DFT results

## beryllium molybdenum nitride (Be₃MoN₄) in #215
r2SCAN results
Fröhlich coupling constant for holes: 0.95
Fröhlich polaron binding energy for holes: 104.9 meV
hole large-polaron effective mass: 1.155 mₑ
mean longitudinal optical phonon energy ħω_LO: 109 meV
ε∞ (polaron model input): 6.44
static dielectric constant used in the polaron calculation: 14.4